{"compound": "Sn2GeSi4C3", "space_group": "Cm", "method": "HSE06", "density of states within about 0.4 eV of the Fermi level [states/eV per atom]": 0.131}